Computed values

We ran revTPSS on Pb₂CGe (Cm) (remark: doubtful: it includes the strain energy of another functional's geometry) and found that its formation energy from the elements is 1.0 eV/atom.
When In₈N₅P₃ (P3m1) (-3% biaxial strain in the (0001) plane) is calculated with PBE+D3(BJ), the theoretical E_gap is 0.0 eV.
When GaInY₂O₆ (R3) (at 16 GPa) is calculated with LAK (remark: doubtful), the harmonic average of the effective mass of holes over crystal directions is 2.460 m_0.
We ran PET-OMAD-S (machine-learned potential) on SnHfO₄ (I4₁/a) and found that its mean atomic volume is 11 Å3/atom.